DFT results

transition-state theory on r²SCAN+rVV10 run on a-Si3N4 with 4.3 NH2/nm² and 4.3 NH/nm², reaction N-H* + TiCl4 → N-TiCl3* + HCl at a full inhibitor layer of acetylacetone (enol) (bound by Hacac + NH2* → C5H7O2* + NH3; 3.4 per nm²), less one molecule per cell,, 1.16 nm² cell, gas at 10 Pa (remark: not checked against measurements; its edge-sharing tetrahedra may be unusually reactive; one patch of a glass that a learned potential made; the slab has a lower form; with estimated vibrations) finished: lg(r_net / s⁻¹) per site, competing pathways excluded, T = 150 °C = -11.9, lg(r_net / s⁻¹) per site, competing pathways excluded, T = 250 °C = -9.8, lg(r_net / s⁻¹) per site, competing pathways excluded, T = 350 °C = -8.4
r²SCAN+rVV10 run on SiN:H (Si-rich, amorphous, H content 13 at.%, model Si52N56H16), reaction Si-H + H2O → Si-OH + H2 of one molecule with one Si-H bond, at one 1.48 Å bond picked as typical, with the attacked Si bonded to 1 H and 3 N, and the leaving H to 1 Si (remark: barely checked against measurements; the glass is a bond-switching model; probably about 0.2 eV too low, to judge by coupled cluster on molecules) finished: energy of the transition state with respect to the separated reactants (free molecule and glass) = 1.24 eV, barrier to reaction from the molecule's energetically most favourable state beside the bond = 1.82 eV
RPBE//rev-vdW-DF2 run on surface reaction SiIN(C(CH3)(NCH3))(CH3)(ads) → SiN(C(CH3)(NCH3))(CH3)(ads) + I(ads) on CoSi(100) (Co/Si termination) (remark: an adsorbate has partly split; close to its periodic image, so may depend on the cell's size; the top lies below the separated reactants or products) finished: ETS − EIS, with the adsorbed reactant as initial state = 0.05 eV
rev-vdW-DF2//r²SCAN+rVV10 run on clean W(110), H2 adsorbed on a full inhibitor layer of hexafluoroacetylacetone (enol) (bound by Hhfac → C5HO2F6* + ½ H2; 2.0 per nm²), 1.48 nm² cell (remark: r2SCAN+rVV10 missed its lab check on layers' densities and losses; the adsorbed molecule has a nearly broken bond) finished: molecular ΔE_ads (negative for binding) = -0.50 eV
CCSD(T)//ωB97X-D3(BJ) run on gas-phase dissociative ionization e⁻ + SiH(OMe) → SiH⁺ + OCH3 + 2 e⁻ (remark: not checked against measurements) finished: thermodynamic threshold energy at 0 K = 12.60 eV
PBE0-D3(BJ)/SMD//B3LYP-D4 with 12 explicit outer waters run on the aqueous equilibrium [SnCl3]⁻ + Cl⁻ ⇌ [SnCl4]²⁻ (remark: the same calculation in ωB97M-V/SMD missed its lab check; the method's mean absolute error on like measurements is 2.2 log units; a species may have a lower form) finished: lg K for complex formation at 25 °C = -2.7
CCSD(T)//ωB97X-D3(BJ) run on the gas-phase oxidative addition Rh(acac) + CH4 → RhH(acac)(CH3), acac: acetylacetonate (remark: the same calculation in ωB97M-V missed its lab check on transition metals' reaction enthalpies; a ground state's spin is unsure) finished: enthalpy of reaction at 298 K = -53.9 kJ/mol
DFT-LDA run on anatase-type TiO2 containing 2 interstitial Li and 2 Ti-site Ga for every 8 formula units, lowest arrangement found, stress-free, space group P-1, the ideal anatase cell's axes a ≤ b, single domain at 0 K and fixed strain (remark: the same calculation in r2SCAN+rVV10 missed its lab check) finished: εr along a between E = −1 and +1 MV/cm = 60.8, field-induced polarization along a at 1 MV/cm = 5.29 μC/cm2, Wst (1 MV/cm, E ∥ a) = 2.58 J/cm³
ωB97M-V//r²SCAN+rVV10 with a CCSD(T) cluster correction run on otherwise H-covered Si(110), reaction SiH2Cl* → SiH* + HCl(g) (elimination from an adsorbed fragment; the group's Cl leaves with one of its own H atoms) at two bonded surface atoms (Ge-SiH2Cl and Ge-H), 1.25 nm² cell (remark: not checked against measurements) finished: barrier height = 3.11 eV, barrier for the back reaction of the adsorbed products = 0.21 eV, Ea,overall incl. desorption (largest energy increase from any state to a later one) = 3.11 eV
HSE06 ΔSCF on r²SCAN+rVV10 geometries run on amorphous Al2O3 surface at a coverage of 7.2 F atoms per nm², surface Al atom (bonded to F and 4 O, and to F of the adsorbate; 1.6 Å below the adsorbate-free surface's top heavy atom) beside intact adsorbed ClF3, coverage 0.90 per nm² (remark: its lab check passed, but had no case like this; one small patch, and a learned potential made the glass; the surface is metastable, as it has a lower form; partly dissociated, with a bond stretched by over 18%; its calibration, in a metal, may not carry over; a bond of the surface opens) finished: aluminum 2p3/2 ionisation energy referred to the adsorbate-free surface's vacuum level after calibration against a single measured line = 81.79 eV
RPBE run on Ge (space group Fd-3m), in shear on (110) along [1-10], other stresses relaxed (remark: not checked against measurements) finished: engineering shear strain γm corresponding to the stress maximum = 28 %
HSE06 (partly with r²SCAN force constants) + T-matrix and Boltzmann transport run on wurtzite AlN (space group P63mc), O-on-N substitution (ON), charge +1, no free-carrier scattering, 1e20 defects/cm³, 300 K, relaxation-time approximation (remark: the same calculation in r2SCAN missed its lab check on dopants that give free carriers; the defect's scattering is probably a little low) finished: phonon frequency at 50% thermal conductivity accumulation = 4.7 THz, phonon mean-free-path threshold below which 50% of heat conduction occurs = 360 nm
CCSD(T)//ωB97X-D3(BJ) run on gaseous ZrBr2, name: zirconium dibromide (remark: not a one-electron transition, so may not be a spectrum's first strong band) finished: vertical IP = 7.51 eV
DD-r²SCAN run on BN (space group F-43m), B-on-N antisite (BN), in its lowest form at each charge (remark: the spin is unsure; not checked against measurements) finished: relaxation volume in charge state 0 = 4.6 Å3, minimum dE_f/dε over defect orientations for biaxial tensile strain in the (001) plane, charge state 0 = -227 meV/%, maximum dE_f/dε over defect orientations for biaxial tensile strain in the (001) plane, charge state 0 = -162 meV/%, minimum ∂E_form/∂ε over orientations, uniaxial tension along [110] with lateral relaxation, charge state 0 = -148 meV/%, highest slope of formation energy vs. tensile strain among defect orientations, uniaxial stress along [110], charge 0 = -81 meV/%
rev-vdW-DF2 run on outward migration of hydrogen at the Si-terminated (112) face of tetragonal WSi2, 1.2 H atoms/nm², from its most stable site 2.15 to 4.3 Å deep to that up to 2.15 Å deep (remark: not checked against measurements) finished: overall activation barrier Ea (not ZPE-corrected) = 0.06 eV, ZPE correction to the activation energy = -0.04 eV, frequency prefactor evaluated at 300 °C = 1.1e+13 s⁻¹
dielectric-dependent range-separated hybrid r²SCAN run on Cl on an inner site of N in free-standing monolayer MoSi2N4 (remark: such values missed their lab check) finished: (0/+1) charge transition level above the VBM = 1.18 eV, (0/+1) charge transition level below the CBM = 1.67 eV, (+1/0) transition level referenced to vacuum = -4.84 eV
PBE0-D3(BJ)//ωB97X-D3(BJ) run on gas-phase dissociative ionization e⁻ + Mg(NMe2)2 → Mg(NMe2) + NMe2⁺ + 2 e⁻ (remark: not checked against measurements; a ground state's spin is unsure; the ion is taken intact, though it has a lower isomer) finished: thermodynamic threshold energy at 0 K = 11.32 eV
r²SCAN run on monoclinic P21/c HfO2 co-doped with La (12.5%) and Ta (12.5%) on the cation sublattice, stress-free, one quasi-random Hf24La4Ta4O64 cell (remark: not checked against measurements) finished: ε∞ (mean) = 4.67
ωB97M-V//r²SCAN+rVV10 run on a-HfO2 with an OH site density of 6.7 sites/nm², reaction [C2H5O]* + HfCp(NMe2)3 → NMe2* + [C2H5O]Hf(C5H5)(NMe2)2 (HfCp(NMe2)3 = (cyclopentadienyl)tris(dimethylamido)hafnium) at a full inhibitor layer of ethanol (bound by EtOH + OH* → C2H5O* + H2O; 5.9 per nm²), 1.19 nm² cell (remark: not checked against measurements; in the adsorbed product the ligand only bridges to the surface; one patch of a glass that a learned potential made) finished: reaction energy to the adsorbed products, relative to the separated reactants = 1.66 eV
r²SCAN+rVV10 run on clean (11-20) surface of GaN, neutral O atom on N's site, 1.14 nm² cell finished: mean O–host bond length ⟨d⟩ at a site in the outermost atomic layer = 1.90 Å, avg. O-host bond length (O in atomic layer 3) = 2.04 Å, mean length of the O atom's bonds to the host (in the fourth atomic layer) = 2.03 Å, mean length of the O atom's bonds to the host (in the fifth atomic layer) = 2.02 Å
PBE0-D3(BJ) run on gas-phase reaction SeBr2 → SeBr + Br finished: Se-L bond length in the reactant (L = leaving ligand, bound through Br) = 2.300 Å, total Mayer-Wiberg bond order to the leaving ligand = 0.99, compliance-based force constant of the bond that breaks = 219 N/m, Bader charge of the leaving ligand in the reactant = -0.19 e, electronic dissociation energy to frozen fragments = 229 kJ/mol
ωB97X-D3(BJ) run on gaseous B(allyl)Cl2⁺, doublet, cation of: (allyl)dichloroborane finished: distance from the B centre to the nearest ligand C atom = 1.697 Å, largest B–C separation between centre and ligand = 3.238 Å, centre-to-ligand B–Cl distance = 1.708 Å, angle Cl-B-Cl = 126 °, smallest Cl-B-allyl angle = 107 degrees, largest Cl-B-allyl angle = 118 degrees
r²SCAN+rVV10 run on tetragonal ZrO2:La,Nb (P42/nmc, 12.5% La and 12.5% Nb relative to all cations), stress-free, one quasi-random Zr24La4Nb4O64 cell (remark: the tetragonal cell is distorted, and is tetragonal only on average) finished: mean Bader charge on La atoms = 2.16 e, mean Bader charge on Zr atoms = 2.69 e, mean Bader charge on Nb atoms = 2.82 e, mean Bader charge on O atoms = -1.32 e
HSE06-D3(BJ)//r²SCAN+rVV10 run on dimerized Si(100)-(2×1) with one terminal Si-H bond per dimer atom, etch step (*Si)2(*SiH)SiF + HF(g) → (*Si)2SiF2 + *SiH2 (HF breaking the Si-Si dimer bond; doped with As; As in place of a subsurface Si, two bonds from the site), 1.18 nm² cell (remark: not checked against measurements; a state is metallic, and so sensitive to the k-mesh; for very heavy doping, and the dopant's effect is uncertain by about 0.1 eV; its electronic state is in doubt) finished: ΔE (separated reactants → product) = -1.24 eV